First-principles data

1. NiSi2P3 (Imm2, orthorhombic), (100) facet, d_slab = 7.0 Å: r2SCAN+rVV10 ionization potential (IP) 5.5 eV
2. YSc2N3 (P4/nmm, tetragonal), (100) facet, d_slab = 8.2 Å: DFT (r2SCAN) ionization potential (IP) 2.8 eV
3. CaZnAs (C2/m, monoclinic), (010) facet, d_slab = 12.6 Å: DFT (PBEsol) ionization potential (IP) 3.5 eV
4. InGa3N2As2 (P3m1), (11-20) surface, 3.6 Å film: DFT (r2SCAN) ionization potential (IP) 5.6 eV
5. RbLi2BiCl6 (R-3, rhombohedral), (11-20) facet, d_slab = 9.9 Å: DFT (r2SCAN) (remark: doubtful: the cell's symmetry or starting geometry may have kept it from a lower structure) ionization potential (IP) 7.3 eV
6. KHgSe (C2/m), (001) surface, 7.2 Å film: DFT (r2SCAN) ionization potential (IP) 3.5 eV
7. CuGa2AsSe2 (Cmc21, orthorhombic), (010) facet, d_slab = 3.4 Å: DFT (PBEsol) ionization potential (IP) 5.1 eV
8. BaSbO2Cl (Cmcm), (100) surface, 5.8 Å film: DFT (r2SCAN) ionization potential (IP) 6.3 eV
9. VSe2H, sheet: vdW-DF-cx ionization potential (IP) 6.0 eV
10. α-lead chloride, (001) facet, d_slab = 5.0 Å: DFT (r2SCAN) ionization potential (IP) 7.7 eV
11. beta-silver aluminate, (100) facet, d_slab = 5.3 Å: HISS+SOC ionization potential (IP) 6.7 eV
12. Bi2Se2Te, sheet: BLYP (remark: doubtful) ionization potential (IP) 5.1 eV